With optPBE-vdW, we obtain for the P_Si defect (site 9 of 10) in Sn3GeSi10 (Cm) (1-in-50 replacement) a DOS within ~0.4 eV of E_F of 0.159 states/eV per atom. With GW (G0W0 from r2SCAN), we obtain for MgBi2F12 (P-1) (remark: doubtful) a calculated largest spacing between adjacent energy levels near the Fermi level of 6.139 eV.